Simulation summary

The reaction HfCp(NMe2)3 → C11H22HfN3* + H* (by C-H scission; HfCp(NMe2)3 = (cyclopentadienyl)tris(dimethylamido)hafnium) at a full inhibitor layer of aniline (bound by aniline → C6H6N* + ½ H2; 2.0 per nm²) on bare W(110) slab (cell footprint 1.48 nm², gas pressure set to 10 Pa) was studied in transition-state theory on optB88-vdW//r2SCAN+rVV10 (remark: not checked against measurements; with estimated vibrations), where its log10 of the reverse rate constant in s⁻¹ at 250 °C equals 6.1 and its log10 of the reaction probability per impingement at T = 250 °C equals -5.9.
The reaction Hf(NMe2)4 → HfC8H24N4(H)* (in which the surface's O-H bond parts, with what it took from the surface in brackets; Hf(NMe2)4 = tetrakis(dimethylamido)hafnium) at a full inhibitor layer of ethanethiol (bound by EtSH + OH* → C2H5S* + H2O; 3.3 per nm²) on non-crystalline HfO2 with 6.7 surface OH groups per square nanometer (cell footprint 1.19 nm², gas pressure set to 10 Pa) was studied in transition-state theory on ωB97M-V//r2SCAN+rVV10 (remark: not checked against measurements; an unconfirmed saddle; one patch of a glass that a learned potential made; with estimated vibrations), where its log10 of the reverse rate constant in s⁻¹ at 250 °C equals 8.0 and its log10 of the gross forward rate per site in s⁻¹ at 250 °C, not corrected for the reverse reaction equals 1.1.
The reaction C3H8ClSi* + H2O → SiMe3Cl + OH* at a full inhibitor layer of chlorotrimethylsilane (bound by SiMe3Cl → SiC3H8Cl* + ½ H2; 1.9 per nm²) on bare Ru(0001) slab (cell footprint 1.57 nm², gas pressure set to 10 Pa) was studied in transition-state theory on r2SCAN+rVV10 (remark: this method missed its lab check on layers' densities and losses; a barrierless path may exist; some of the layer's molecules broke further as it was packed; the reference surface relaxed to a lower form; the surface rearranged as it relaxed), where its log10 of the reverse rate constant in s⁻¹ at 250 °C equals 3.2 and its log10 of the reaction probability per impingement at T = 250 °C equals -11.9.
Within transition-state theory on r2SCAN+rVV10, the reaction Mo(cht)(CO)3 → Mo(cht)(CO)2* + CO* (Mo(cht)(CO)3 = tricarbonyl(cycloheptatriene)molybdenum) on clean TiN(100) surface (cell footprint 1.16 nm², gas pressure set to 10 Pa) (remark: this method missed its lab check on sticking probabilities) is found to have a log10 of the reverse rate constant in s⁻¹ at 250 °C of -3.2.